Simulation summary

## ordered In0.8Ga0.2N [P2_1]
derived from HSE06 and from an estimate of the branch point (r2SCAN) results
shifted height of the branch point above the conduction-band bottom: 0.77 eV